Calculations on InGaAlAs₃ (Cm) with DFT (PBEsol) yield a volume per atom of 24.5 Å^3/atom.